{"compound": "BaMgLaBiO5", "space_group": "Imm2", "method": "MACE-MPA-0 (machine-learned potential)", "formation energy [eV per atom]": -2.57}
{"compound": "Ti4AlC2S(11-20) slab", "space_group": "P-6m2, #187", "system": "6.2 Å thick film", "method": "HSE06", "remark": "doubtful: it includes the strain energy of another functional's geometry", "surface energy [J/m²]": 2.49}
{"compound": "M-type gadolinium orthotantalate", "system": "Re substituting for Ta (Re_Ta), 12.5% Re doping", "method": "HSE06", "theoretical gap between filled and empty levels [eV]": 2.525, "net spin moment of the cell [μB]": 58, "largest spin moment on one atom [μB]": 6.947}
{"compound": "Ca2ScPd3As4", "space_group": "P-4m2, #115", "system": "Zr substituting for Sc (Zr_Sc), 1 out of 4", "method": "r2SCAN+SOC", "density of states within about 0.4 eV of the Fermi level [states/eV per atom]": 0.344}
{"compound": "Ga4Al3P4As3", "space_group": "R3m", "system": "neutral As-on-Ga antisite (site 3 of 4), 42-atom cell", "method": "HSE06", "theoretical widest gap near the Fermi level [eV]": 0.726, "theoretical gap between filled and empty levels [eV]": 0.726}
{"compound": "NbW4MoC6", "space_group": "P-6m2, #187", "system": "neutral W vacancy defect (Vac_W) (site 2 of 2), vs. pure elements, 48 atoms/cell", "method": "PET-MAD-S 1.6 (machine-learned potential)", "formation energy [eV]": 5.93}
{"compound": "ordered MoS1.5Te0.5", "space_group": "Pmm2, #25", "method": "DD-RSH-CAM", "theoretical widest gap near the Fermi level [eV]": 0.809, "theoretical gap between filled and empty levels [eV]": 0.809}
{"compound": "TiMnFePt", "space_group": "F-43m, #216", "method": "PBEsol", "elastic constant C12 [GPa]": 179.4, "elastic constant C44 [GPa]": 94.01, "largest spin moment on one atom [μB]": 3.315, "Poisson's ratio (Hill average)": 0.365, "longitudinal speed of sound in a polycrystal [km/s]": 5.034, "transverse speed of sound in a polycrystal [km/s]": 2.319}
{"compound": "magnesium metagermanate", "system": "(110) thin film, about 8 Å thick, with sulfur in place of the outermost oxygen", "method": "PBEsol", "theoretical smallest direct gap [eV]": 0.672}
{"compound": "Zr3S5Te", "space_group": "P31m", "method": "MGGAC", "mean electron effective mass [electron masses]": 0.69}
{"compound": "CaMg5La2(1 0 0) slab", "space_group": "I4/mmm, #139", "system": "5.0 Å thick film", "method": "PBEsol", "remark": "doubtful: the cells may differ in a second way, such as a distortion that only some of them made, so their differences needn't come from the stated change", "density of states within about 0.2 eV of the Fermi level [states/eV per atom]": 0.810}
{"compound": "WMoS4", "space_group": "Cmm2", "system": "sheet, 3 layers", "method": "r2SCAN+D3(BJ)", "ionization potential [eV]": 5.49}
{"compound": "TiMo3Se5Te3", "space_group": "P1, #1", "system": "neutral Mo vacancy defect (Vac_Mo) (site 1 of 3), supercell of 24 atoms", "method": "r2SCAN+rVV10", "density of states within about 0.4 eV of the Fermi level [states/eV per atom]": 0.633}
{"compound": "hcp Ru", "space_group": "P63/mmc", "method": "PBEsol+SOC", "density of states within about 0.4 eV of the Fermi level [states/eV per atom]": 0.824}
{"compound": "Sc6GeTe5(0 1 0) slab", "space_group": "C2/m, #12", "system": "6.1 Å thick film", "method": "PET-MAD-S 1.6 (machine-learned potential)", "surface energy [J/m²]": 0.68}
{"compound": "RuCoGaSi", "space_group": "F-43m", "system": "neutral Ga-on-Co antisite, 32-atom cell, from the pure elements", "method": "BLYP", "remark": "doubtful: it includes the strain energy of another functional's geometry", "formation energy [eV]": 3.92}